When Mg at the Σ5 [001] symmetric tilt grain boundary with (210) boundary plane in fcc Cu (substitutional solute on the Cu site, 1.17 atoms nm⁻²) is calculated with LAK + Landauer transport (remark: the same calculation in r2SCAN missed its lab check on pure metals' clean boundaries; may not be converged), the specific resistance added to the clean boundary's is 0.009 fΩ m², the specific resistance is 0.154 fΩ m², the mean electron reflection probability is 15.1 % and the Landauer conductance per area is 0.9799 ×10¹⁵ S/m².
When O in the asymmetric (10 -9 -1 7)/(5 -11 6 7) boundary of a 22°-misoriented hcp Ru bicrystal (lowest-energy solute arrangement identified, 1.69 per nm²) is calculated with PBEsol + Landauer transport (remark: the same calculation in r2SCAN missed its lab check on pure metals' clean boundaries; the solute changed the boundary's structure), the specific resistance added to the clean boundary's is 0.057 fΩ m², the specific resistance is 0.725 fΩ m², the mean electron reflection probability (incident from the (10 -9 -1 7) grain) is 52.8 %, the mean electron reflection probability (incident from the (5 -11 6 7) grain) is 54.0 % and the Landauer conductance per area is 0.7366 ×10¹⁵ S/m².
We ran LAK + Landauer transport on bcc Mo asymmetric Σ75 (3 -4 0)/(2 -11 10) GB, 52.2° misorientation, with interstitial S (MLIP stability rank 31/93 (rank 1 most stable), solute coverage 0.67 atoms/nm²) (remark: the same calculation in r2SCAN missed its lab check on pure metals' clean boundaries; the solute changed the boundary's structure) and found that its specific resistance added to the clean boundary's is 0.108 fΩ m², its specific resistance is 1.11 fΩ m², its mean electron reflection probability (incident from the (3 -4 0) grain) is 56.1 %, its mean electron reflection probability (incident from the (2 -11 10) grain) is 55.4 % and its Landauer conductance per area is 0.5032 ×10¹⁵ S/m².